Within DFT-r2SCAN, O1 Ta1 Ti3 [Pm-3m, No. 221] is found to have a net magnetic moment of 0.00 μB per atom.
O6 Sn1 Th4 [I4/mmm, No. 139] was studied in DFT-r2SCAN, where its net magnetic moment equals 0.00 μB per atom.
Dy1 P2 Sc1 [R-3m, No. 166] was studied in DFT-r2SCAN (remark: 4f moments left out), where its net magnetic moment equals 0.00 μB per atom.
Within DFT-r2SCAN, C4 Ga2 Ti1 V8 Zn3 [P-6m2, No. 187] (remark: the magnetic order is undecided) is found to have a net magnetic moment of 0.00 μB per atom.
Within DFT-r2SCAN, chalcopyrite BeGeN2 is found to have a net magnetic moment of 0.00 μB per atom.
Within DFT-r2SCAN, O9 Ta2 V4 [P-3c1, No. 165] is found to have a net magnetic moment of 0.00 μB per atom.
TiTa2C2 [R-3m] was studied in DFT-r2SCAN, where its net magnetic moment equals 0.00 μB per atom.
Bi1 Sc1 Zr8 [Cmmm, No. 65] was studied in r2SCAN+rVV10, where its net magnetic moment equals 0.00 μB per atom.